Simulation summary

SiO<sub>2</sub> in No. 5, vanadium replacing Si (site 4 of 4), doped with 5% vanadium
functional: DFT (PBEsol)
lattice constant a: 7.708 Å
lattice constant b: 12.01 Å
lattice constant c: 4.945 Å
mean distance from the doped site to its 4 nearest neighbours: 1.775 Å
change in volume per atom: 1.562 %

6H-perovskite Ba<sub>3</sub>LaRu<sub>2</sub>O<sub>9</sub>, neutral Ru-on-Ba antisite (9-fold site), 30-site supercell, all Δμ = 0 relative to the elemental phases
functional: r²SCAN+D3(BJ)
remark: doubtful: it includes the strain energy of another functional's geometry
defect formation energy: 8.6 eV

CoS<sub>2</sub>O<sub>6</sub>F<sub>2</sub> in No. 147
functional: r2SCAN meta-GGA
remark: doubtful: it includes the strain energy of another functional's geometry
energy of formation: -1.6 eV/atom

SrMg<sub>4</sub>Ge<sub>3</sub> in No. 123, K replacing Sr, 1 in every 4 substituted
functional: r2SCAN meta-GGA
lattice constant a: 4.552 Å
lattice constant c: 8.766 Å
mean distance from the doped site to its 16 nearest neighbours: 3.532 Å
change in volume per atom: 0.505 %